Calculated properties

gold interstitial in amorphous HfO2, charge state -1, averaged over the lowest-energy site in each cell
functional: r²SCAN
remark: this method missed its lab check; a learned potential made the glass
separation of the gold atom from its closest neighbor: 2.54 Å

clean RuAl(110), ordered monolayer of the thiol C6H5F9S (R-SH → RS* + ½ H2, R = 1H,1H,2H,2H-perfluorohexyl), 3.19 × 10¹⁴ molecules/cm², 2 per cell
functional: optB88-vdW on rev-vdW-DF2 geometries
remark: not checked against measurements; r2SCAN+rVV10's magnetism here may be an artefact; noisy by about 0.05 eV
WF of the uncoated surface: 4.92 eV

Sb 3-atom cluster supported on TiN(111) with a complete NH layer occupying the next layer of N sites, energetically preferred 3D or upright adsorption geometry
functional: r2SCAN+rVV10
remark: an idealized termination
d_min to surface N: 2.21 Å
Q_Bader of the cluster: 0.09 e
m_s of the cluster (Hirshfeld, net): 0.6 Bohr magnetons
cluster–substrate binding energy excluding the relaxation of the detached cluster (positive = bound): 0.97 eV

vapor-phase ligand metathesis of SiH2F2 with BH3 giving SiH3F and BH2F
functional: ωB97M-V//ωB97X-D3(BJ)
remark: not checked against measurements
enthalpy of the singlet transition state relative to the separated reactants at 298 K: 45.0 kJ/mol

gaseous Si(iPr)F3, name: trifluoro(isopropyl)silane
functional: binary-encounter-Bethe (BEB) theory on Hartree-Fock orbitals with an ωB97M-V threshold
remark: this method missed its lab check
total electron-impact ionization cross section at the peak: 12.2 Å²

silicon at a Σ5 (001) twist grain boundary in face-centered cubic copper, on Cu sites, solute coverage 3.13 atoms/nm²
functional: LAK + Landauer transport
remark: the same calculation in r2SCAN missed its lab check on pure metals' clean boundaries; the solute changed the boundary's structure; may not be converged
additional specific resistance due to the solute: 0.161 fΩ m²
areal resistance: 0.318 fΩ m²
⟨R⟩, average electron reflection probability: 26.0 %
Landauer conductance per unit area: 0.8173 ×10¹⁵ S/m²

unpassivated a-Al2O3, one impact of a neutral 25 eV Ar atom, normally incident, aimed 0.83 Å from O at depth 1.5 Å and 1.21 Å from Al at depth 1.9 Å, substrate temperature 0 K, depths relative to the highest substrate atom, negative above it
functional: r2SCAN molecular dynamics
remark: one trajectory, not a mean; a learned potential made the glass
instantaneous separation r between the projectile and its nearest neighbour at 48.3 fs: 2.13 Å
instantaneous separation r between the projectile and its nearest neighbour at 86.6 fs: 2.60 Å
instantaneous separation r between the projectile and its nearest neighbour at 136.4 fs: 2.59 Å
instantaneous separation r between the projectile and its nearest neighbour at 154.8 fs: 2.68 Å
instantaneous separation r between the projectile and its nearest neighbour at 173.2 fs: 3.06 Å
instantaneous separation r between the projectile and its nearest neighbour at 206.9 fs: 3.75 Å

the aqueous oxidation of the Si-Si bond of SiH2(NH2)-SiH3 (a cluster model of silicon-rich nitride) by peracetic acid, 3 further explicit waters, etchant at 1 mol/L, multistep oxidation
functional: PBE0-D3(BJ)/SMD//B3LYP-D4
remark: this method missed its lab check; probably overstates the barrier, as another protonated group would leave first
Gibbs free energy barrier at 25 °C (largest rise from the reactants or any preceding minimum): 29.7 kJ/mol
log10 k (Eyring, per bond, k in s⁻¹, 25 °C, 1 M etchant): 7.6

amorphous InGaZnO_x (In/Ga/Zn molar ratio 1/4/1), Ga atom (bonded to 5 O; 3.96 Å from the defect) at an O vacancy holding two H (charge +2; as one H on metal and a hydroxyl; the missing O was bonded to 1 In, 1 Ga and 1 Zn; nearest metals Ga at 2.0 Å, In at 2.2 Å, Zn at 2.2 Å, Ga at 3.2 Å and Ga at 3.8 Å)
functional: HSE06 on r2SCAN geometries
remark: such values missed their lab check; a learned potential made the glass
⁷¹Ga quadrupolar coupling constant C_Q: -14.4 MHz

gas-phase ion-pair formation e⁻ + TeMe(SMe) → TeMe⁻ + SMe⁺ (rearranged) + e⁻
functional: PBE0-D3(BJ)//ωB97X-D3(BJ)
remark: not checked against measurements
minimum energy thermochemically required for the reaction at 0 K: 8.56 eV

amorphous InGaZnO_x (In/Ga/Zn molar ratio 2/3/1), Ga atom (bonded to 4 O; to 5 O without the defect; 2.49 Å from the defect) at interstitial H (charge +1; as a hydroxyl; nearest metals Ga at 2.3 Å, Ga at 2.5 Å, Ga at 2.5 Å, Ga at 2.9 Å and Zn at 3.0 Å)
functional: r²SCAN
remark: not checked against measurements; a learned potential made the glass; includes a lasting rearrangement of the glass; without the cell's charged background, about 0.2 eV higher per unit of positive charge; with the core hole its sign may differ
initial-state Ga 1s core-level binding energy shift relative to the Ga average in the defect-free film: 0.13 eV
initial-state gallium 1s core-electron binding energy minus that of the same atom without the defect: -0.03 eV

nickel monoaluminide (210) (Pm-3m, cubic), Ni termination, Ni site 2.43 Å deeper than the outermost atom, 15.4 Å slab with Al-terminated back face, cleaved at a 0.64 Å interplanar gap, geometry optimized with 1×1 periodicity
functional: r²SCAN
remark: r2SCAN probably overstates the clean faces' magnetism
outward relaxation relative to the bulk-terminated position: -0.03 Å
magnitude of the lateral shift from the unrelaxed bulk position: 0.01 Å
Bader effective charge Q: -1.63 e
d_min(Ni-Al): 2.451 Å